Computed values

According to r²SCAN, monoclinic InTaO4 (indium tantalate) (space group C2/m, #12) has a density of 6.993 g/cm³, a mean distance to the nearest neighbour of 1.945 Å, a lattice constant a of 13.25 Å, a lattice constant b of 3.889 Å, a lattice constant c of 6.949 Å and a β of the conventional cell of 107.4 °.
At the r²SCAN level, rhombohedral TaPt (space group R-3m, #166) shows a volume of 16.4 Å³ per atom.
At the GGA-PBEsol level, A15 Mo3Sn shows a volume of 16.2 Å³ per atom.
According to GGA-PBEsol, rhombohedral In5Al2P4As3 (space group R3m, #160) (under biaxial strain of +0.8% in the (0001) plane) has a volume of 25.3 Å³ per atom.
According to GGA-PBEsol, rhombohedral CoIrGe2Si2 (space group R-3m, #166) has a volume of 14.8 Å³ per atom.
According to GGA-PBEsol, monoclinic Na2YBiTe2Se2 (space group P2/m, #10) has a longitudinal speed of sound in a polycrystal of 3.344 km/s, a transverse speed of sound in a polycrystal of 1.930 km/s and an elastic Debye temperature of 208.1 K.
According to GGA-PBEsol, tetragonal AgCuIn (space group I4mm, #107) (under biaxial strain of -4.5% in the (100) plane) (remark: without LO-TO splitting) has a highest zone-center phonon of 177 cm⁻¹.
At the GGA-PBEsol level, cubic VCu3 (space group Fm-3m, #225) shows a density of states within about 0.2 eV of the Fermi level of 0.550 states/eV per atom, a mean Fermi velocity of 2.807 10⁵ m/s, a shear modulus (Hill average) of 59.93 GPa, a Young's modulus (Hill average) of 162.1 GPa, a Drude plasma energy (mean over directions) of 3.254 eV and a resistivity times mean free path, ρλ (mean over directions) of 14.49 10⁻¹⁶ Ω m².